Computed values

| Compound | Space group | System | Functional | Result |
|---|---|---|---|---|
| hafnium tantalum oxide (HfTa$_{3}$O$_{8}$) | Pmmm | - | r2SCAN meta-GGA | D(E) averaged from about 0.4 eV below to about 0.4 eV above E$_{F}$ 0.355 states/eV per atom |
| tungsten molybdenum nitride (WMo$_{7}$N$_{8}$) | P3m1 | biaxially strained by +1% in the (0001) plane | GGA-PBEsol | D(E) averaged from about 0.4 eV below to about 0.4 eV above E$_{F}$ 0.390 states/eV per atom; ΔE vs. the undeformed cell 3.708 meV per atom; average in-plane normal stress (+ tensile, − compressive) 6.230 GPa |
| Mn2PBr | Cm | +2% uniaxial strain along [100], other dimensions held | GGA-PBE | D(E) averaged from about 0.4 eV below to about 0.4 eV above E$_{F}$ 0.375 states/eV per atom; largest atomic spin magnetic moment 3.669 μB; ΔE vs. the undeformed cell 1.303 meV per atom; σ (uniaxial, tension positive) 1.360 GPa |
| tungsten vanadium sulfide (W$_{3}$VS$_{8}$) | Pmm2 | uniaxial strain ∥ [100]: +1.6%, transverse dimensions constant | DFT-LDA | D(E) averaged from about 0.4 eV below to about 0.4 eV above E$_{F}$ 0.234 states/eV per atom |
| Pt$_{2}$GeSi | Pmc2$_{1}$ | under uniaxial strain of +0.75% in the [010] direction | DFT-LDA | D(E) averaged from about 0.4 eV below to about 0.4 eV above E$_{F}$ 0.257 states/eV per atom; ΔE vs. the undeformed cell 0.345 meV per atom; σ (uniaxial, tension positive) 1.297 GPa |
| tantalum tungsten sulfide (TaW$_{3}$S$_{8}$) | Pmm2 | - | rev-vdW-DF2 | D(E) averaged from about 0.4 eV below to about 0.4 eV above E$_{F}$ 0.262 states/eV per atom |
| zirconium tantalum carbide (ZrTa$_{2}$C$_{3}$) | P$\bar{3}$m1 | biaxially strained by +2.4% in the (0001) plane | GGA-PBEsol | D(E) averaged from about 0.4 eV below to about 0.4 eV above E$_{F}$ 0.281 states/eV per atom; ΔE vs. the undeformed cell 22.58 meV per atom; average in-plane normal stress (+ tensile, − compressive) 13.15 GPa |
| Pd3Bi2Se2 | C2/m | +2% biaxial strain in the (100) plane, other dimensions held | DFT-LDA | D(E) averaged from about 0.4 eV below to about 0.4 eV above E$_{F}$ 0.344 states/eV per atom; ΔE vs. the undeformed cell 7.970 meV per atom; average in-plane normal stress (+ tensile, − compressive) 2.887 GPa |